CaLaPd2As2 in P-3m1, No. 164, -2.25% (0001) biaxial strain
functional: SevenNet-l3i5 (machine-learned potential)
strain energy E_s: 11.31 meV per atom
avg. in-plane stress (+ = tension): -3.649 GPa

alpha-titanium aluminum carbide 312, -3% (11-20) biaxial strain
functional: vdW-DF-cx
average volume per atom: 12.0 Å3/atom

CaYZn2Ga2 in P-3m1, No. 164
functional: MS1
electronic density of states near the Fermi level (within about 0.2 eV): 0.385 states/eV per atom

cadmium(II) oxide (CdO) in P3m1, No. 156
functional: AK13
E_onset (α = 10 μm⁻¹): 2.540 eV
589 nm reflectivity: 12.12 %
refractive index at a wavelength of 589 nm: 1.970
optical constant k at λ = 589 nm: 0.382
refractive index at a wavelength of 193 nm: 1.627
optical constant k at λ = 193 nm: 0.558
lab value: CdO (phase not stated): refractive index = 2.49 (lithium light)